Task: estimate the r2SCAN meta-GGA result for neutral antisite indium on the ruthenium sublattice in Y6RuIn2 (P-62m) (54-atom cell).
Answer: density of states within about 0.4 eV of the Fermi level 1.150 states/eV per atom

Q: What does r2SCAN meta-GGA give for C substituting for N (next to 3 Hf and 3 Mo) in HfZr2MoN4 (P3m1) (1 in 16)?
A: The density of states within about 0.4 eV of the Fermi level is 0.476 states/eV per atom.